[r2SCAN meta-GGA] Ca3Sc2Si3O12 in Ia-3d, (110) surface: γ_surf = 1.7 J/m^2
[r2SCAN meta-GGA] Ca2ZnGe2O7 in P-421m, (201) surface: γ_surf = 0.9 J/m^2